Computed values

- low-density amorphous structure of InGaZnO4 at 5.53 grams per cubic centimetre, Ga atom (neighbours O at 1.80, 1.82 and 1.84 Å; H at 1.63 Å; nearest metal Zn at 2.93 Å; 1.58 Å from the defect) at an O vacancy holding one H (charge -1; as H on metal; the missing O was bonded to 1 In and 2 Ga; nearest metals Ga at 1.6 Å, In at 2.1 Å, Ga at 2.5 Å, Zn at 3.4 Å and In at 3.5 Å): LAK on r2SCAN geometries (remark: such values missed their lab check; a learned potential made the glass; metals trap two of the electrons, and in HSE06 such forms are almost never as stable as charge +1; includes a lasting rearrangement of the glass) quadrupole coupling C_Q of ⁷¹Ga -15.5 MHz, field-gradient asymmetry η 0.83